First-principles data

According to rMS-RPBEl, MoW₂S₄Se₂ (P3̄m1) has a density of states within about 0.2 eV of the Fermi energy of 0.402 states/eV per atom.

According to DFT (PBEsol), Ba₅Ga₆ (P6̄m2) has a softest optical mode frequency at q = 0 (negative if unstable) of 43.20 1/cm.

At the DFT (PBEsol) level, Fe3Pt2Ni5 (P3m1) shows a density of states within about 0.2 eV of the Fermi energy of 1.161 states/eV per atom, a spin polarisation in the vicinity of the Fermi level of -67.48 % and a largest on-site spin moment of 2.648 μ_B.

At the r2SCAN+D3(BJ) level, La₄SiGeBr₄ (P2/m) (+1.2% shear strain between [100] and [010]) shows a strain energy of 0.378 meV per atom and a shear stress τ of 0.298 GPa.

At the SCAN level, YAlO₃ (Pnma) (-0.5% biaxial strain in the (001) plane) shows a computed energy band gap of 6.30 eV.

According to rVV10, C₁₆H₁₀O₄S₁₀ (P1̄) (at 2 GPa) (remark: doubtful: the cell isn't fully relaxed) has a softest optical mode frequency at q = 0 (negative if unstable) of 35.92 1/cm.

At the DFT (LDA) level, MnCu₄Al₅ (P4/mmm) (on the lattice of MnCu4Zn5) shows a density of states within about 0.2 eV of the Fermi energy of 0.426 states/eV per atom and a largest on-site spin moment of 1.841 μ_B.

At the BEEF-vdW level, WIr2Co (Amm2) shows a density of states within about 0.2 eV of the Fermi energy of 0.631 states/eV per atom, a spin polarisation in the vicinity of the Fermi level of 5.03 % and a largest on-site spin moment of 0.882 μ_B.

According to DFT (r2SCAN), RuRh₄Ni₅ (P3m1) (+2.25% biaxial strain in the (0001) plane) has a cell parameter a of 2.694 Å, a cell parameter along the c axis of 20.27 Å, a D_calc of 10.51 g/cm³, a ⟨dNN⟩ of 2.527 Å, a shortest bond length from Ru to its first coordination sphere of 2.511 Å and a maximum first-shell Ru–neighbour separation r_max of 2.694 Å.

At the PET-OMat-S (machine-learned potential) level, LaPt2Ga2 (P4/nmm) shows a formation energy of -0.98 eV per atom.

According to DFT (r2SCAN), Sn4PbSi3 (Amm2) has a density of states within about 0.2 eV of the Fermi energy of 0.062 states/eV per atom.

At the DFT (LDA) level, In₄Al₃Sb₇ (R3m) (R3m order with 29% unlike pairs) (remark: doubtful: it includes the strain energy of another functional's geometry) shows a formation energy of -0.11 eV per atom.

According to PET-OMAD-S (machine-learned potential), SrNiPb₂ (Cmcm) has a volume per atom of 26.2 Å³ per atom.

At the vdW-DF-cx level, Fe5Co6Ga (Cmmm) (remark: doubtful: it includes the strain energy of another functional's geometry) shows a formation energy of -0.09 eV per atom.

At the evGW0@r2SCAN level, alpha-cristobalite GeO₂ (P4₁2₁2) (-0.8% uniaxial strain along [110]) shows a computed min. direct gap of 6.718 eV. Experiment gives unstrained GeO2 (rutile, P42/mnm) a band gap of 4.68 eV.

At the DFT (r2SCAN) level, In₂Al₄As₃P₃ (P3m1) shows a second-order elastic constant C13 of 39.12 GPa, a second-order elastic constant C33 of 152.0 GPa, a second-order elastic constant C44 of 35.85 GPa, a VRH Poisson's ratio of 0.268, a theoretical Vickers hardness (Hv, empirical model) of 6.253 GPa and an aggregate compressional wave velocity VP of 5.803 km s⁻¹.